| Formula | Space group | System | Method | Remark | Result |
|---|---|---|---|---|---|
| hydroxylated (-111) surface of monoclinic HfO2 with 2.3 terminal and 2.3 bridging OH groups per nm² | - | F atom (in ClF, which has no bond to the surface; bonded to Cl; accepting an H bond from O) of reacted ClF3 (split into ClF2 (on Hf) and F (on Hf)), coverage = 0.76/nm2 | r2SCAN ΔSCF on r2SCAN+rVV10 geometries | not checked against measurements; other products may be lower | initial-state part of the F 1s BE shift, referenced to F bonded to Cl in gaseous ClF3, mean over 3 such atoms -1.21 eV |
| aqueous H2O2/NH3 oxidation of the edge SiF2-Si bond on an H-terminated Si10 cage representing Si(100) | - | stepwise oxidation mechanism, with 3 additional explicit waters, etchant as a preformed complex at 1 M | PBE0-D3(BJ)/SMD//B3LYP-D4 | this method missed its lab check; the change with temperature is unreliable | lg(k/s⁻¹) per bond from Eyring theory at 80 °C and c(preassociated etchant) = 1 mol/L 5.4 |
| w-Al0.75Sc0.25N with 6.25% Hf and 2.08% compensating vacancies on the cation sublattice | - | (0001)-oriented film at -1% epitaxial strain, biaxial, one Al32Sc12Hf3N48 special quasirandom structure, uniform switching through the hexagonal layered (h-BN-type) phase | LDA | not checked against measurements | polarization switching barrier 210.5 meV per formula unit; energy difference between the reversed and initial states at fixed dopant positions 9.3 meV per formula unit; ½ΔP on switching, c-axis component 107.2 μC/cm² |
| monoclinic zirconia | P2_1/c | point defect C_O, O site in a shell of 3 Zr, mean radius 2.09 Å, charge states +2 and +1 with net moments of 2 μB and 1 μB respectively, the +2 state being metastable | DD-r2SCAN | one charge is never the lowest (negative U); the host also self-traps holes; such barriers missed their lab check, and real ones can be far lower | classical hole capture barrier at charge +1 from the configuration coordinate diagram 1.14 eV; Marcus barrier for hole capture in charge state +1 1.17 eV |
| the reaction HCOOH* → HCOO* + H* on Ir(111) precovered with 1.9 (MeCp) per nm² | - | 1.61 nm² cell | RPBE//rev-vdW-DF2 | any barrier to entering the layer is left out | saddle-point energy with respect to the gaseous reactant 0.41 eV |
| Al(CH3)2* on Al/Co-terminated CoAl(110) precovered with 3.3 PF3/nm² | - | lateral cell area: 0.91 nm² | rev-vdW-DF2 | an adsorbed state may be short-lived | nearest surface Co distance from adsorbate Al 2.32 angstrom; shortest bond from adsorbate Al to surface Al 3.04 angstrom; maximum Al-C bond length within the adsorbate 2.00 angstrom; maximum C-H bond length within the adsorbate 1.13 angstrom |
| reaction 18/7 Mo5Si3(s) + MoH2Cp2(g) → 27/7 MoSi2(s) + 10 MoC(s) + 6 H2(g) | - | - | RPBE//rev-vdW-DF2 | this method missed its lab check, putting depositions too far uphill | reaction energy (electronic) 0.17 eV; reaction Gibbs energy at 200 °C with all gaseous species at partial pressures of 1 bar -3.33 eV; reaction Gibbs energy at 300 °C with all gaseous species at partial pressures of 1 bar -3.78 eV; reaction Gibbs energy at 400 °C with all gaseous species at partial pressures of 1 bar -4.25 eV |
| amorphous oxide with a metal composition of In:Ga:Zn = 4:2:3 | - | O atom (bonded to 3 In and 1 Ga; 3.40 Å from the defect) at an O vacancy with one H 3.4 Å away (charge -1; as H on metal; the missing O was bonded to 1 In, 1 Ga and 2 Zn; the metals nearest to the vacant site are In at 1.4 Å, In at 2.1 Å, In at 2.1 Å, Zn at 3.0 Å and Ga at 3.4 Å) | LAK on r2SCAN geometries | such values missed their lab check; a learned potential made the glass; metals trap two of the electrons, and in HSE06 such forms are almost never as stable as charge +1; the sign means little, as η is near 1 | electric quadrupole coupling constant C_Q of the O-17 nucleus -1.38 MHz |
| Si(100)-(2×1), with one H on each dimer atom, then modified (added HF: 2.5 per nm²) | - | recoil ejection of H from the surface, kick along the outward normal to the H atom, which has 1 H-Si bond to the surface and lies 0.31 Å below the highest atom, 1.18 nm² cell at 0 K, one trajectory after a recoil of 3.707 eV | r2SCAN molecular dynamics | - | instantaneous restoring force experienced by H at time 2.14 fs 2.97 eV/Å; instantaneous restoring force experienced by H at time 4.96 fs 2.41 eV/Å; instantaneous restoring force experienced by H at time 9.24 fs 0.77 eV/Å; instantaneous restoring force experienced by H at time 15.34 fs 0.31 eV/Å |
| amorphous indium-gallium oxide (1:2 In:Ga) | - | O atom (neighbours Ga at 1.84 Å (which has 4 O), Ga at 1.86 Å (4 O), Ga at 1.99 Å (4 O); H at 2.28 Å; 2.28 Å from the defect) at an O vacancy holding one H (charge +1; as H on metal; the missing O was bonded to 3 Ga; nearest metals Ga at 1.7 Å, Ga at 1.9 Å, Ga at 2.2 Å, In at 3.2 Å and Ga at 3.7 Å) | HSE06 on r2SCAN geometries | such values missed their lab check; a learned potential made the glass; includes a lasting rearrangement of the glass | electric quadrupole coupling constant C_Q of the O-17 nucleus 6.37 MHz; EFG asymmetry parameter η 0.21 |
| amorphous indium-gallium oxide (2:1 In:Ga) | - | O atom (bonded to 3 In and 1 Ga; 3.65 Å from the defect) at an O vacancy holding one H (charge +1; as H on metal; the missing O was bonded to 4 In; nearest metals In at 2.0 Å, In at 2.3 Å, In at 2.4 Å, In at 2.5 Å and In at 3.3 Å) | LAK on r2SCAN geometries | such values missed their lab check; a learned potential made the glass; includes a lasting rearrangement of the glass | electric quadrupole coupling constant C_Q of the O-17 nucleus -2.42 MHz |
| Rh in place of one Si atom 3.4 Å below the Si/Ti-terminated TiSi(210) surface | - | axes b < c < a | rev-vdW-DF2 | this method missed its lab check on pure metals | energy to replace one silicon atom with rhodium using the elemental solids as reservoirs 0.86 eV; energy of the impurity at this site relative to the same kind of site 5.0 Å deep (negative means more stable here) -0.09 eV |
| AlN (aluminum nitride) | - | C_N-S_N complex, charge +1, spin 1/2, about Cs symmetry, nucleus: Al with 3 N at 1.87 to 1.89 Å and 1 C at 2.03 Å, 2.03 Å from the atom with the most spin | r2SCAN on HSE06 geometries | - | quadrupole coupling constant CQ(²⁷Al) 8.70 MHz; integrated spin magnetization in the atom's Voronoi volume 0.067 electrons |
| Si dangling bond (Si₂Ge back-bonds) near the interface of SiO2 with Si0.75Ge0.25(110) strained to the Si lattice | - | 0.8 Å into the Si0.75Ge0.25 from interface 2, total charge 0, reaction: Si-H → bare Si + H in a nearby bond | r²SCAN | one path at one site in one model; more than one step, with one saddle converged; the products have a lower arrangement; only H's modes are counted; the same calculation in HSE06 missed its lab check | ZPE correction to Ea,fwd with ordinary hydrogen (protium) -0.070 eV; zero-point energy of the transition state minus that of the reactant state, with deuterium -0.049 eV; ZPVE correction to the reverse reaction barrier with H -0.057 eV; zero-point correction to the reverse barrier with deuterium -0.041 eV; ZPE(final state) − ZPE(initial state), H isotope -0.012 eV; ΔE_ZPE (reaction, D) -0.009 eV |
| near-interface V_Ga at Al2SiO5/GaN(0001) | - | d = 6.1 Å from interface 1 into GaN, (0001) Ga-face of GaN abutting Al2SiO5, NN: 4 N | HSE06 | one site in one model; the defect moves or rebonds away from this site | net spin moment, q = +3 0.00 Bohr magnetons; d_min(N–N) across the vacancy, q = +3 1.26 angstrom |
| hydroxylated α-Al2O3(0001), with 15.3 bridging OH per nm² | - | band of the O-H stretch of OH bonded to two Al (one mode per cell) at the reacting site before the step O-SiMe3* + TiCl4 → O-TiCl3* + SiMe3Cl (earlier: SiMe3(NMe2) binds at O-H and loses NMe2 as HNMe2), 1.4 nm² cell | PBEsol | - | mean bond length ⟨r⟩ of the stretching bonds 0.973 angstrom |